DFT results

hybrid DFT (HSE06) predicts that CaY2O4 (Fd-3m) has a theoretical band gap of 5.81 eV.

hybrid DFT (HSE06) gives cerium thorium oxide (CeTh3O8) (R-3m) a theoretical band gap of 3.54 eV.

hybrid DFT (HSE06) predicts that NaC10NF14 (P-1) has a theoretical band gap of 5.05 eV.

hybrid DFT (HSE06) gives potassium manganese fluoride (K3Mn2F7) (I4/mmm) a theoretical band gap of 4.93 eV.

r2SCANh gives zinc tin sulfide (Zn2SnS4) (I-4) a theoretical band gap of 2.61 eV.

When Ag2GeO3 (phase not stated) is measured, the band gap is 1.8 eV. hybrid DFT (HSE06) gives Ag2GeO3 (P212121) a theoretical band gap of 1.50 eV.

hybrid DFT (HSE06) predicts that gadolinium zirconium oxide (Gd2Zr2O7) (Fd-3m) has a theoretical band gap of 4.60 eV.

r2SCANh predicts that Sr3Ge2O7 (P21/c) has a theoretical band gap of 5.04 eV.